Simulation summary

Within r2SCAN ΔSCF on r2SCAN+rVV10 geometries, a C atom (bonded to 3 H and Pt, and to Mo of the surface) of intact adsorbed Pt(MeCp)Me3 on clean Mo(110) (adsorption density 0.89 nm⁻²) (remark: not checked against measurements; partly dissociated, with a bond stretched by over 18%) is found to have a C 1s XPS chemical shift vs. C bonded to 3 H and Pt in gas-phase (MeCp)PtMe3 (adsorbate-free surface work function added) of -0.92 eV, an initial-state part of the C 1s shift (relative to C bonded to 3 H and Pt in gaseous Pt(MeCp)Me3, after adding the adsorbate-free surface's work function) of 1.49 eV and a final-state (screening) part of the C 1s shift (relative to C bonded to 3 H and Pt in gaseous Pt(MeCp)Me3, after adding the adsorbate-free surface's work function) of -2.41 eV.
A C atom (bonded to H and 2 C) of intact adsorbed hexafluoroacetylacetone (enol) on clean Si(100)-p(2×2) surface with asymmetric dimers (adsorption density 0.85 nm⁻²) was studied in r2SCAN ΔSCF on r2SCAN+rVV10 geometries (remark: not checked against measurements; less sure, as electrons probably drifted into a level that the hole pulls down), where its ΔEB(C 1s) relative to C bound to H and 2 C in gaseous H(hfac) equals -2.08 eV and its final-state (screening) part of the C 1s shift (relative to C bonded to H and 2 C in gaseous Hhfac) equals -1.95 eV.
A C atom (in C9H24HfN3; bonded to 2 H, N and C; one of 3 alike) of the adsorbed product of the step Hf(NEtMe)4 → Hf(NEtMe)3* + NEtMe* on bare monoclinic ZrO2(-111) (coverage 0.75 per nm²) was studied in HSE06 ΔSCF on r2SCAN+rVV10 geometries (remark: not checked against measurements; the product may have lower forms), where its carbon 1s core-electron binding energy shift (ΔCEBE) from C bonded to 2 H, N and C in gaseous tetrakis(ethylmethylamino)hafnium equals -0.09 eV.
A C atom (in CH3; bonded to 3 H, and to Si of the surface) of reacted GaMe3 (split into C2H6Ga (on O) and CH3 (on Si)) on amorphous SiO2 surface at a coverage of 4.1 Si-CH3 groups per nm² (adsorption density 0.69 nm⁻²) was studied in HSE06 ΔSCF on r2SCAN+rVV10 geometries (remark: not checked against measurements; one small patch, and a learned potential made the glass; other products may be lower), where its ΔEB(C 1s) relative to gas-phase TMGa (C bound to 3 H and Ga) equals -0.27 eV.
A C atom (bonded to 2 H and 2 C) of intact adsorbed EtCOOH on bare (001) surface of C54-TiSi2 (adsorption density 0.64 nm⁻²) was studied in PBEsol ΔSCF on r2SCAN+rVV10 geometries (remark: not checked against measurements; the thin slab distorts; the surface is metastable, as it has a lower form; a bond of the surface opens), where its core-level C 1s binding-energy shift (relative to C bonded to 2 H and 2 C in gaseous EtCOOH, after adding the adsorbate-free surface's work function) equals -1.92 eV.
A C atom (in C2H6Al; bonded to 3 H and Al) of the adsorbed product of the step AlMe3 → AlMe2* + Me* on bare Ru(0001) (coverage 0.99 per nm²) was studied in PBEsol ΔSCF on r2SCAN+rVV10 geometries (remark: not checked against measurements; the product may have lower forms), where its C 1s core-level shift with respect to C bound to 3 H and Al in gaseous TMA, after addition of the adsorbate-free surface work function equals -0.90 eV.
A C atom (in C2H5S; bonded to 3 H and C) of reacted EtSH (split into C2H5S (on Rh) and H (on Rh)) on clean Rh(111) (adsorption density 1.01 nm⁻²) was studied in r2SCAN ΔSCF on r2SCAN+rVV10 geometries (remark: not checked against measurements; other products may be lower), where its core-level C 1s binding-energy shift (relative to C bonded to 3 H and C in gaseous EtSH, after adding the adsorbate-free surface's work function) equals -0.87 eV, its initial-state part of the C 1s shift (relative to C bonded to 3 H and C in gaseous EtSH, after adding the adsorbate-free surface's work function) equals 1.13 eV and its final-state (screening) part of the C 1s shift (relative to C bonded to 3 H and C in gaseous EtSH, after adding the adsorbate-free surface's work function) equals -2.00 eV.
Within RPBE ΔSCF on r2SCAN+rVV10 geometries, a C atom (bonded to N and 2 C; C-N 1.37 Å, C-C 1.40 to 1.41 Å) of intact adsorbed benzotriazole on clean Cu(111) (adsorption density 1.14 nm⁻²) (remark: not checked against measurements) is found to have a core-level C 1s binding-energy shift (relative to C bonded to N and 2 C in gaseous benzotriazole, 1.38, 1.40 and 1.41 Å from its heavy neighbours, after adding the adsorbate-free surface's work function) of -0.73 eV.
Within r2SCAN ΔSCF on r2SCAN+rVV10 geometries, a C atom (in C2H6N; bonded to 3 H and N; C-N 1.45 Å) of the adsorbed product of the step Hf(NMe2)4 → Hf(NMe2)3* + NMe2* on clean wz-ZnO(10-10) surface (adsorption density 0.75 nm⁻²) (remark: not checked against measurements; the product may have lower forms) is found to have a C 1s binding energy shift relative to C bonded to 3 H and one N in gas-phase TDMAH of -1.11 eV, an initial-state contribution to the C 1s core-level shift relative to C bonded to 3 H and N in gas-phase Hf(NMe2)4 of 0.01 eV and a final-state contribution to the C 1s binding energy shift relative to C bonded to 3 H and N in gas-phase Hf(NMe2)4 of -1.12 eV.
Within PBEsol ΔSCF on HSE06 geometries, a C atom (bonded to 1 F at 1.43 Å and 3 Si at 1.89 Å; bonded to the added F; 0.8 Å into the 4H-SiC from the interface at the C face (000-1) of 4H-SiC) at a C dangling bond (backed by three Si) with added F (charge 0; at the interface at the C face (000-1) of 4H-SiC) in a stack of atomistic model 3 of SiO2 on the basal planes of 4H-SiC (remark: atoms' shifts narrowly missed their lab check; one small model of the interface) is found to have a C 1s core-level shift (CLS) referenced to the average binding energy inside the 4H-SiC with the defect absent of 1.98 eV, a C 1s binding energy shift due to initial-state effects, relative to the line averaged over the 4H-SiC interior before the defect is introduced of 1.62 eV and a core-hole screening component of the carbon 1s XPS shift from the mean peak position inside the 4H-SiC without the defect of 0.36 eV.
Within r2SCAN ΔSCF on r2SCAN+rVV10 geometries, a C atom (bonded to N and 3 C) of intact adsorbed tBuNH2 on amorphous Al2O3 with 7.2 OH groups/nm² (adsorption density 0.90 nm⁻²) (remark: not checked against measurements; one small patch, and a learned potential made the glass; the surface is metastable, as it has a lower form) is found to have a core-level C 1s binding-energy shift (relative to C bonded to N and 3 C in gaseous tBuNH2) of 0.55 eV, an initial-state part of the C 1s shift (relative to C bonded to N and 3 C in gaseous tBuNH2) of 1.44 eV and a final-state (screening) part of the C 1s shift (relative to C bonded to N and 3 C in gaseous tBuNH2) of -0.89 eV.
Within PBEsol ΔSCF on r2SCAN+rVV10 geometries, a C atom (in C6H18N3Si; bonded to 3 H and N; one of 6 alike) of reacted SiH(NMe2)3 (split into C6H18N3Si (on Co and Si) and H (on Co)) on adsorbate-free (111) surface of CoSi2 with Si/Co/Si as its top three atomic layers (adsorption density 0.91 nm⁻²) (remark: not checked against measurements; other products may be lower) is found to have a shift in carbon 1s binding energy from that of carbon bonded to 3 H and N in tris(dimethylamino)silane vapour, on adding the work function of the surface without the adsorbate of 0.01 eV.
A C atom (in C2H3O; bonded to 3 H and C) of reacted acetic acid (split into C2H3O (on Ta) and OH (on Ta)) on clean Ta(110) (adsorption density 0.81 nm⁻²) was studied in RPBE ΔSCF on r2SCAN+rVV10 geometries (remark: not checked against measurements; other products may be lower), where its C 1s core-electron binding energy shift (ΔCEBE) from C attached to 3 H and another C in an isolated AcOH molecule, with the adsorbate-free slab's work function added equals -2.04 eV.
A C atom (bonded to 3 H and Pt; one of 3 alike) of intact adsorbed Pt(MeCp)Me3 on bare, unpassivated (100) TiN (adsorption density 0.86 nm⁻²) was studied in RPBE ΔSCF on r2SCAN+rVV10 geometries (remark: not checked against measurements; partly dissociated, with a bond stretched by over 18%), where its C 1s XPS chemical shift vs. C bonded to 3 H and Pt in gas-phase (MeCp)PtMe3 (adsorbate-free surface work function added) equals -2.67 eV.
Within r2SCAN ΔSCF on r2SCAN+rVV10 geometries, a C atom (bonded to 2 H, C and Zn, and to Zn of the surface) of intact adsorbed ZnEt2 on bare amorphous InGaZnO4 (coverage 0.86 per nm²) (remark: not checked against measurements; one small patch, and a learned potential made the glass; at best metastable, as a reacted form is lower) is found to have a core-level C 1s binding-energy shift (relative to C bonded to 2 H, C and Zn in gaseous ZnEt2) of 0.83 eV, an initial-state part of the C 1s shift (relative to C bonded to 2 H, C and Zn in gaseous ZnEt2) of 2.28 eV and a final-state (screening) part of the C 1s shift (relative to C bonded to 2 H, C and Zn in gaseous ZnEt2) of -1.45 eV.
Within PBEsol ΔSCF on r2SCAN+rVV10 geometries, a C atom (in CH3In; bonded to 3 H and In) of reacted InMe3 (split into CH3In (on W) and 2 × CH3 (on W)) on bare W(110) (coverage 0.88 per nm²) (remark: not checked against measurements; other products may be lower; a charge-transfer final state, so the main line may lie higher) is found to have a ΔBE(C 1s) vs. C bonded to 3 H and In in InMe3(g) (adsorbate-free surface work function added) of -0.84 eV.